DFT results

crystal, symmetry, functional, result
YScCO, R-3m, SevenNet-0 (machine-learned potential), Voigt–Reuss–Hill shear modulus 56.10 GPa; Hill-averaged Young's modulus 148.3 GPa; elastic stiffness constant C11 223.7 GPa; elastic stiffness constant C12 100.6 GPa; elastic stiffness constant C13 96.67 GPa; elastic stiffness constant C33 210.7 GPa
TaNb2W5, Amm2, PET-MAD-S 1.6 (machine-learned potential), Voigt–Reuss–Hill shear modulus 82.24 GPa; Hill-averaged Young's modulus 215.4 GPa; highest Γ-point phonon frequency of the simulation cell 232.7 cm-1; energy per atom referenced to the I4/mmm atomic arrangement -1.496 meV atom⁻¹; VRH Poisson's ratio 0.309; polycrystalline longitudinal elastic wave velocity vl 4.317 km/s
HgS, R3m, PET-OMat-S (machine-learned potential), Voigt–Reuss–Hill shear modulus 16.25 GPa; Hill-averaged Young's modulus 43.87 GPa; elastic stiffness constant C11 71.95 GPa; elastic stiffness constant C12 40.23 GPa; elastic stiffness constant C13 32.93 GPa; elastic stiffness constant C33 82.81 GPa
tetragonal Ti4Mn3Fe, "P4/mmm, no. 123", PET-OMat-S (machine-learned potential), Voigt–Reuss–Hill shear modulus 62.13 GPa; Hill-averaged Young's modulus 165.1 GPa; elastic stiffness constant C11 284.8 GPa; elastic stiffness constant C12 100.8 GPa; elastic stiffness constant C13 98.81 GPa; elastic stiffness constant C33 282.6 GPa
Li2BaAsP, I4mm, PET-MAD-S 1.6 (machine-learned potential), Voigt–Reuss–Hill shear modulus 39.96 GPa; Hill-averaged Young's modulus 91.63 GPa; elastic stiffness constant C11 103.7 GPa; elastic stiffness constant C12 24.34 GPa; elastic stiffness constant C13 17.68 GPa; elastic stiffness constant C33 70.12 GPa
trigonal TiNiB, "P-3m1, no. 164", MACE-MPA-0 (machine-learned potential), Voigt–Reuss–Hill shear modulus 82.31 GPa; Hill-averaged Young's modulus 214.6 GPa; elastic stiffness constant C11 286.6 GPa; elastic stiffness constant C12 93.23 GPa; elastic stiffness constant C13 134.8 GPa; elastic stiffness constant C33 361.1 GPa
monoclinic Zn4SiGeO8, "C2/m, no. 12", rigid-ion Morse (force field), Voigt–Reuss–Hill shear modulus 80.47 GPa; Hill-averaged Young's modulus 210.8 GPa; VRH Poisson's ratio 0.310; polycrystalline longitudinal elastic wave velocity vl 7.093 km/s; transverse sound velocity vt of the polycrystalline aggregate 3.723 km/s; θD from elastic constants 575.1 K
orthorhombic CuSbSe, "Pmn2_1, no. 31", MACE-MPA-0 (machine-learned potential), Voigt–Reuss–Hill shear modulus 17.88 GPa; Hill-averaged Young's modulus 48.72 GPa; VRH Poisson's ratio 0.362; polycrystalline longitudinal elastic wave velocity vl 3.508 km/s; transverse sound velocity vt of the polycrystalline aggregate 1.630 km/s; θD from elastic constants 195.8 K